Computed values

We ran r2SCAN meta-GGA on LuCoGa (space group Pnma) and found that its mean atomic volume is 17 Å^3/atom.
We ran r2SCAN+U on Mn<sub>2</sub>CrTaO<sub>6</sub> (space group R32) and found that its formation energy is -2.5 eV per atom.
We ran RPBE on a (001)-oriented ZrGeSb surface (space group P4/nmm) (slab: large) and found that its E<sub>ads</sub>(H) from RPBE is 0.09 eV, its energy of adsorption of OH (GGA-RPBE) is 0.32 eV and its RPBE ΔΔE_ads (H − OH) is -0.24 eV.
We ran HSE06 hybrid DFT on InMg2PSe2 (space group P63mc) (carriers: holes) and found that its hole mass m<sub>h</sub> along the lowest-mass direction with the HSE06 hybrid functional is 0.59 m0, its HSE06 hole effective mass along the heaviest direction is 8.89 m0, its assured HSE06 hole DOS effective mass is 2.75 m0, its HSE06 hole complexity factor is 2.3, its assured hole Fermi surface complexity factor (HSE06) is 2.3 and its smallest HSE06-calculated vertical energy distance from the hole band to the next band near the VB edge is 0.01 eV.
When CsSnCl<sub>3</sub> (space group Pna2<sub>1</sub>) is calculated with r2SCAN+rVV10, the total magnetic moment per atom is 0.0 Bohr magnetons per atom.
When a (010)-oriented Sr<sub>4</sub>GeTe<sub>2</sub> surface (space group Cc) is calculated with r2SCAN+rVV10, the surface energy γ is 0.7 J/m².
When Ta2VTe2 (space group I4/mmm) is calculated with r2SCAN+rVV10, the mean atomic volume is 21 Å^3/atom.
When CuSO4 (space group Pnma) is calculated with r2SCAN+rVV10, the largest atomic magnetic moment is 0.71 μB, the μ_0M_s is 0.00 T and the min(E<sub>non</sub>-FM) − E<sub>FM</sub> is -12 meV per magnetic atom. Experimentally, it has an ordered moment of 0.8 μB (CuSO4 type, for Cu, neutron diffraction).